DFT results

PBEsol on HSE06 geometries predicts that S on Ge's site next to interstitial O in diamond-cubic Ge in Fd-3m (at the measured lattice, charge +1, spin 1/2, about C1 symmetry, nucleus: Ge with 4 Ge at 2.43 to 2.45 Å, 2.43 Å from the atom with the most spin) (remark: rough, as it's sensitive to the k-mesh; the isotropic part lacks core polarization) has a ⁷³Ge isotropic HF parameter a of -7.91 MHz and an anisotropic ⁷³Ge hyperfine coupling constant b (A∥ = a + 2b) of -1.00 MHz.